DFT results

Compound	Space group	System	Method	Result
In5Au6	C2/m	-1.5% [100] uniaxial strain	r2SCAN	mean density of states in a window of roughly ±0.4 eV centred on EF 0.322 states/eV per atom; strain-induced change in total energy 0.903 meV/atom; uniaxial normal stress (compression negative) -0.935 GPa
Ge3Si2C	P3m1	-3% [0001] uniaxial strain	PBEsol	mean density of states in a window of roughly ±0.4 eV centred on EF 0.149 states/eV per atom; strain-induced change in total energy 11.63 meV/atom; uniaxial normal stress (compression negative) -6.805 GPa
Y3Sc2SiTe5	C2/m	-0.8% biaxial strain in the (010) plane	HSE06	mean density of states in a window of roughly ±0.4 eV centred on EF 0.243 states/eV per atom; strain-induced change in total energy 1.599 meV/atom; avg. in-plane stress (+ = tension) -1.138 GPa
RhPt6Co4Fe	Pmm2	-	PBEsol	mean density of states in a window of roughly ±0.4 eV centred on EF 1.168 states/eV per atom; spin polarization near the Fermi level -40.21 %; highest spin magnetic moment among all atomic sites 2.988 μ_B